[r²SCAN] HfRhIrIn in I-4m2: shear modulus G = 94.6 GPa, Young's modulus = 246 GPa, ν = 0.30, density = 14.6 g/cm³, bulk modulus −V(∂P/∂V) = 205 GPa, universal anisotropy index (5G_V/GR + KV/KR − 6) = 0.32
[r²SCAN] TaPd3Pt4 in I4/mmm: shear modulus G = 87.5 GPa, Young's modulus = 233 GPa, ν = 0.33, density = 17.4 g/cm³, bulk modulus −V(∂P/∂V) = 234 GPa, universal anisotropy index (5G_V/GR + KV/KR − 6) = 0.34
[r²SCAN] Ba2Cu3AuAs4 in P-4m2: shear modulus G = 32.3 GPa, Young's modulus = 84.7 GPa, ν = 0.31, density = 7.71 g/cm³, bulk modulus −V(∂P/∂V) = 74.9 GPa, universal anisotropy index (5G_V/GR + KV/KR − 6) = 0.47
[r²SCAN] cubic Laves phase CaRh2: shear modulus G = 51.2 GPa, Young's modulus = 137 GPa, ν = 0.33, density = 7.74 g/cm³, bulk modulus −V(∂P/∂V) = 137 GPa, universal anisotropy index (5G_V/GR + KV/KR − 6) = 0.21
[r²SCAN] Ca2Ir2Al in C2/c: shear modulus G = 38.1 GPa, Young's modulus = 100 GPa, ν = 0.32, density = 7.83 g/cm³, bulk modulus −V(∂P/∂V) = 90.1 GPa, universal anisotropy index (5G_V/GR + KV/KR − 6) = 0.32
[r²SCAN] Sr2InRhO5 in Cmc21: shear modulus G = 40.3 GPa, Young's modulus = 106 GPa, ν = 0.32, density = 6.27 g/cm³, bulk modulus −V(∂P/∂V) = 82.6 GPa, universal anisotropy index (5G_V/GR + KV/KR − 6) = 2.4
[r²SCAN] CaPtIn4 in Cmcm: shear modulus G = 29.7 GPa, Young's modulus = 77.5 GPa, ν = 0.31, density = 8.14 g/cm³, bulk modulus −V(∂P/∂V) = 66.5 GPa, universal anisotropy index (5G_V/GR + KV/KR − 6) = 0.81
[r²SCAN+U] CrVO3 in P1: shear modulus G = 103 GPa, Young's modulus = 268 GPa, ν = 0.30, density = 5.05 g/cm³, bulk modulus −V(∂P/∂V) = 228 GPa, universal anisotropy index (5G_V/GR + KV/KR − 6) = 0.05
[r²SCAN] Ca3Au8Ga3 in C2/m: shear modulus G = 25.5 GPa, Young's modulus = 69.8 GPa, ν = 0.37, density = 11.3 g/cm³, bulk modulus −V(∂P/∂V) = 86.6 GPa, universal anisotropy index (5G_V/GR + KV/KR − 6) = 0.27
[r²SCAN] CaSc3S4 in Cmmm: shear modulus G = 58.5 GPa, Young's modulus = 145 GPa, ν = 0.24, density = 3.36 g/cm³, bulk modulus −V(∂P/∂V) = 93.3 GPa, universal anisotropy index (5G_V/GR + KV/KR − 6) = 0.91
[r²SCAN] YbRhSn in P-62m: shear modulus G = 32.2 GPa, Young's modulus = 87.3 GPa, ν = 0.36, density = 10.5 g/cm³, bulk modulus −V(∂P/∂V) = 101 GPa, universal anisotropy index (5G_V/GR + KV/KR − 6) = 0.82
[r²SCAN] Bi2CuO3(SO4) in C2/c: shear modulus G = 23.4 GPa, Young's modulus = 62.3 GPa, ν = 0.33, density = 6.91 g/cm³, bulk modulus −V(∂P/∂V) = 58.3 GPa, universal anisotropy index (5G_V/GR + KV/KR − 6) = 2.7
[r²SCAN] V6CrGa in Pm-3: shear modulus G = 89.9 GPa, Young's modulus = 230 GPa, ν = 0.28, density = 6.71 g/cm³, bulk modulus −V(∂P/∂V) = 171 GPa, universal anisotropy index (5G_V/GR + KV/KR − 6) = 0.08
[r²SCAN] Hf2ZnSi in P2_1/m: shear modulus G = 89.8 GPa, Young's modulus = 223 GPa, ν = 0.24, density = 10.6 g/cm³, bulk modulus −V(∂P/∂V) = 142 GPa, universal anisotropy index (5G_V/GR + KV/KR − 6) = 0.69
[r²SCAN] Mg4Ag3Al in P4/mmm: shear modulus G = 25.5 GPa, Young's modulus = 67.7 GPa, ν = 0.33, density = 5.09 g/cm³, bulk modulus −V(∂P/∂V) = 66.2 GPa, universal anisotropy index (5G_V/GR + KV/KR − 6) = 7.2
[r²SCAN] Mg5Ti in Pmma: shear modulus G = 26.4 GPa, Young's modulus = 66.6 GPa, ν = 0.26, density = 2.20 g/cm³, bulk modulus −V(∂P/∂V) = 46.4 GPa, universal anisotropy index (5G_V/GR + KV/KR − 6) = 6.6